{"compound": "Cu2MgSiO4", "space_group": "P-3m1, trigonal", "system": "under 6 GPa", "method": "DFT-PBE", "lattice parameter a [angstrom]": 2.895, "c-axis lattice parameter [angstrom]": 11.59, "crystallographic density Dx [g/cm³]": 4.807, "average nearest-neighbor distance [angstrom]": 1.839, "distance from silicon to the closest atom in its first coordination shell [angstrom]": 1.890, "maximum first-shell Si–neighbour separation r_max [angstrom]": 1.890}
{"compound": "SiPbN2F2", "space_group": "Cmmm, orthorhombic", "system": "under 7.5 GPa", "method": "DFT-PBEsol", "remark": "doubtful", "density of states within about 0.2 eV of the Fermi energy [states/eV per atom]": 0.101}